r²SCAN+rVV10 gives BeO with the sodium chloride structure (stress-free, space group Fm-3m) (remark: not checked against measurements; the rock-salt cell is probably only metastable; the structure is a saddle, not a minimum) a proportion of the valence band edge derived from oxygen states of 0.97, a beryllium character of the conduction-band-edge states of 0.64 and an oxygen character of the conduction-band-edge states of 0.36. LAK ΔSCF on r²SCAN geometries predicts that an O atom (neighbours Ga at 1.78 Å (which has 4 O), Ga at 1.82 Å (3 O); 3.84 Å from the defect) at an O vacancy holding one H (charge -1; as H on metal; the missing O was bonded to 2 Ga and 2 Zn; nearest metals Zn at 1.9 Å, Ga at 2.1 Å, Ga at 2.1 Å, Zn at 2.2 Å and Zn at 3.2 Å) in a-Ga-Zn-O (cation ratio Ga:Zn = 1:1) (remark: not checked against measurements; a learned potential made the glass; metals trap two of the electrons, and in HSE06 such forms are almost never as stable as charge +1; without the cell's charged background, about 0.2 eV higher per unit of positive charge) has an O 1s core-level binding energy shift relative to the O average in the defect-free film of -1.24 eV. r2SCAN gives one impact of a neutral 15 eV Ar atom on clean m-HfO2(-111) (incident along the normal, on a line that passes 0.80 Å from O 1.2 Å below the top and 1.59 Å from Hf 1.2 Å below the top, slab at 0 K, at the moment of the greatest force on the projectile) (remark: not checked against measurements; one trajectory, not a mean) a potential energy U, with U = 0 for the slab at rest and the projectile infinitely far away of 8.92 eV. HSE06 gives P on Si's site next to interstitial N in 4H-SiC (space group P63mc) (4H polytype, charge +1, spin 1/2, on the quasi-cubic site of Si, about C1 symmetry) a summed spin population Σρ(C) of 0.81 electrons, a summed spin population Σρ(N) of 0.07 electrons, a summed spin population Σρ(P) of 0.01 electrons and a summed spin population Σρ(Si) of 0.10 electrons. r²SCAN+rVV10 predicts that the reaction MoO2Cl2 → MoOCl2* + O* at a full inhibitor layer of butanal (bound by butanal → C4H7O* + H*; 3.8 per nm²) on clean (001) surface of C54-TiSi2 (1.57 nm² cell) (remark: not checked against measurements; other bonds change too; the inhibitors move aside, over an unknown barrier; the slab has a lower form) has a reaction energy from the separated reactants to the adsorbed products of -2.59 eV. HSE06 gives a near-interface H_i at the GaN(1-100)/SiO2 interface (5.7 Å into the GaN from interface 1, bonded to 1 Ga + 1 N at charge +1, bonded to 3 Ga at charge -1) (remark: one site in one model) a total spin magnetisation in charge state -1 of 0.00 μB, a shortest bond length of the H atom, to Ga, charge state -1 of 1.773 Å and an IAO-based partial atomic charge on H at total charge -1 of -0.24 e. r²SCAN with spin–orbit coupling gives NbNiSi (space group #62) (r2SCAN structure, axes b < a < c) a Sharvin conductance per unit area through the (001) plane of 0.394 ×10¹⁵ S/m², a Sharvin conductance per unit area through the (100) plane of 0.497 ×10¹⁵ S/m², a Sharvin conductance per unit area through the (010) plane of 0.338 ×10¹⁵ S/m², a Sharvin conductance per unit area through the (110) plane of 0.375 ×10¹⁵ S/m², a Sharvin conductance per unit area through the (101) plane of 0.457 ×10¹⁵ S/m² and a Sharvin conductance per unit area through the (011) plane of 0.359 ×10¹⁵ S/m². harmonic transition-state theory on RPBE//rev-vdW-DF2 predicts that the reaction MoH2(cyclo[C(CHCH3)CHCHCHCH])(EtCp)* → MoH2(EtCp)* + cyclo[C(CHCH3)CHCHCHCH]* on Mo(110) has a log10(k_f/s⁻¹) at 200 °C of 11.8, a log10(k_f/s⁻¹) at 300 °C of 12.0, a log10(k_f/s⁻¹) at 400 °C of 12.2 and a common logarithm of the rate constant of the back reaction in s⁻¹ per site, at 300 °C and unit coverages of 5.4. dielectric-dependent range-separated hybrid r²SCAN gives Ta on Mo's site beside an adatom of H in free-standing monolayer 2H-MoS2 (remark: the same atoms are lower as another defect; such values missed their lab check) a transition level ε(+/0) measured from the VBM of 0.10 eV, a transition level ε(+/0) measured down from the CBM of 2.65 eV, an absolute (+1/0) transition level (vacuum level = 0) of -6.56 eV, a transition level ε(0/−) measured from the VBM of 2.47 eV, a transition level ε(0/−) measured down from the CBM of 0.28 eV and an absolute (0/-1) transition level (vacuum level = 0) of -4.19 eV. rev-vdW-DF2//r²SCAN+rVV10 gives the reaction H* + H* → H2(g) (recombinative desorption) at neighbouring atoms of two dimers in one row (Si-H and Si-H) on otherwise clean 2×1 surface of fully strained Si0.5Ge0.5(001) on Si, in-plane strain −2.0% (2.36 nm² cell) (remark: not checked against measurements; one random arrangement of the alloy) a net reaction energy to the desorbed, separated products of 1.49 eV and a reaction energy to the adsorbed products, before desorption of 1.51 eV. r2SCAN predicts that the Σ67 (972)[-111] symmetric tilt grain boundary in fcc Ir has a nearest-neighbor Ir-Ir distance (shortest) of 2.39 Å. r²SCAN+rVV10 gives polar o-Hf0.5Zr0.5O2 with 3.12% of the cations replaced by Ti (stress-free, one quasi-random Zr16Hf15TiO64 cell) an effective coordination of O atoms of 3.4 and a mean bond distance of O to its bonded neighbours of 2.132 Å. rev-vdW-DF2 predicts that the band of the umbrella of GeH3 bonded to Ge (one mode per cell) at the reacting site before the step GeH3* → GeH* + H2(g) (at the two atoms of one dimer (Ge-GeH3 and Ge-H)) on otherwise H-covered Ge(001)-2×1 (2.6 nm² cell) (remark: not checked against measurements) has a surface-normal component of the infrared intensity per cell of 100 km/mol. CCSD(T)//ωB97X-D3(BJ) gives dissociative electron attachment to gas-phase InH2(NH3) producing InH2⁻ and NH3 (remark: not checked against measurements) a minimum energy thermochemically required for the reaction at 0 K of -0.82 eV. LAK on r²SCAN geometries gives an O atom (bonded to 1 Ga and 2 Zn; 3.68 Å from the defect) at interstitial H (charge -1; as a hydroxyl; nearest metals Ga at 2.3 Å, Zn at 2.4 Å, Zn at 2.7 Å, Ga at 2.8 Å and In at 2.9 Å) in a-InGaZnO4 (low density, 5.53 g/cc) (remark: such values missed their lab check; a learned potential made the glass; metals trap two of the electrons, and in HSE06 such forms are almost never as stable as charge +1) a ¹⁷O quadrupole coupling C_Q (eQV_zz/h) of 5.27 MHz. rev-vdW-DF2//r²SCAN+rVV10 gives the reaction Zr* + F* + SiBr4(g) → ZrBr* + SiFBr3(g) at a top Zr atom (originally bonded to 6 F) on ZrF4 (β polymorph), (100) surface (1.54 nm² cell) (remark: not checked against measurements) a ΔE of ligand uptake of -0.20 eV.